Simulation summary

InGaPSb in Cm, (010) surface, 10.6 Å film by r2SCAN → electron affinity 4.02 eV
SrCuO2 in Cmcm, Y substituting for Sr, 1 in 8 by HSE06 (remark: doubtful: it includes the strain energy of another functional's geometry) → substitution energy E$_{sub}$ -1.81 eV
FeCo3PtNi3 in R-3m by PBEsol+DMFT → largest long-lived d-shell local moment in the paramagnetic state 2.571 μ_B, largest equal-time local magnetic moment of any d shell 2.783 μ_B
Heusler FeCo$_2$Ga, substitutional Be impurity at the Fe site, 1 of 8 replaced by PBEsol → substitution energy E$_{sub}$ 0.01 eV
Sc$_3$TeSe in #11 by r2SCAN → ΔH$_f$ -1.21 eV atom⁻¹
Hf2Cu2Ga in P4/mbm, (100) surface, 13.0 Å film by r2SCAN → theoretical electronic band gap 0.00 eV
Ca2Rh in I4/mcm, neutral Ca vacancy, 24-atom cell by r2SCAN → mean outward displacement of first-shell atoms from the defect site 0.099 Å, largest host-atom relaxation distance 0.522 Å
Cd$_4$Sn$_5$GeO$_{16}$ in #2, neutral O vacancy defect (site 8 of 8), 26 atoms per supercell, pure elements as reference by PBEsol → E$_f$ 2.73 eV